Simulation summary

We ran r²SCAN on rhodium at the coincidence-lattice interface of copper (111) with the (0001) face of β-phase Si$_3$N$_4$ (one solute atom per 0.50 nm², matched at 9:1 surface cells, rotated by 0°, Si3N4 strained by -0.3% and -0.3%) (remark: not checked against measurements; an idealized interface, with no sites tried inside the Si3N4) and found that its segregation energy from a substitutional site in bulk Cu (negative if bound) (most stable site) is -0.31 eV.

When lanthanum impurity at the CSL Σ5 (310)[001] symmetric tilt boundary in fcc copper (one solute atom per 0.81 nm²) is calculated with PBEsol (remark: the same calculation in r2SCAN missed its lab check), the segregation energy from a substitutional site in bulk Cu (negative if bound) (most stable site) is -2.62 eV.

We ran r²SCAN on interfacial Nb in the Cu(111)/Ta-TaN(0001) coincidence interface (Ta-terminated TaN, WC structure type) (one solute atom per 0.66 nm², matched at 4:3 surface cells, rotated by 30°, TaN strained by -0.6% and -0.6%) (remark: not checked against measurements; an idealized interface, with no sites tried inside the TaN) and found that its segregation energy from a substitutional site in bulk Cu (negative if bound) (most stable site) is -0.77 eV.

We ran r²SCAN on Li solute atom at a CSL interface of Cu(111) and Ru(0001) (one solute atom per 0.72 nm², matched at 13:12 surface cells, rotated by 16.1°, Ru strained by -2.7% and -2.7%) (remark: not checked against measurements; an idealized interface, with no sites tried inside the Ru) and found that its segregation energy from a substitutional site in bulk Cu (negative if bound) (most stable site) is -0.15 eV.